DFT results

[LAK on r2SCAN geometries] amorphous In-Zn oxide (In:Zn = 5:1), O atom (bonded to 3 In and 1 Zn; 3.68 Å from the defect) at interstitial H (charge -1; as a hydroxyl; nearest metals Zn at 2.4 Å, Zn at 2.4 Å, Zn at 2.5 Å, In at 2.5 Å and In at 3.1 Å) (remark: such values missed their lab check; a learned potential made the glass; metals trap two of the electrons, and in HSE06 such forms are almost never as stable as charge +1; includes a lasting rearrangement of the glass): ¹⁷O C_Q = -1.88 MHz
[LAK on r2SCAN geometries] amorphous In-Ga-Zn-O (In:Ga:Zn = 1:1:4), O atom (bonded to 2 In and 1 Ga; 3.39 Å from the defect) at interstitial H (charge +1; as a hydroxyl; nearest metals Zn at 2.3 Å, Ga at 2.6 Å, Ga at 2.7 Å, In at 2.9 Å and Zn at 2.9 Å) (remark: such values missed their lab check; a learned potential made the glass): ¹⁷O C_Q = 3.99 MHz
[r²SCAN] amorphous In-Ga-Zn-O (In:Ga:Zn = 1:4:1), O atom (bonded to 1 In, 1 Ga and 1 Zn; 2.81 Å from the defect) at an O vacancy holding two H (charge +2; as one H on metal and a hydroxyl; the missing O was bonded to 3 Ga and 1 Zn; nearest metals Ga at 1.8 Å, Ga at 2.0 Å, Ga at 2.4 Å, Zn at 2.7 Å and Ga at 3.5 Å) (remark: such values missed their lab check; a learned potential made the glass): ¹⁷O C_Q = 5.18 MHz, electric-field-gradient (EFG) asymmetry η = 0.61
[HSE06 on r2SCAN geometries] amorphous In-Ga-Zn-O (In:Ga:Zn = 2:1:1), O atom (bonded to 2 In and 1 Ga at 1.90 to 2.07 Å), melt-quench model no. 8, without defects (remark: such values missed their lab check; a learned potential made the glass): ¹⁷O C_Q = 4.86 MHz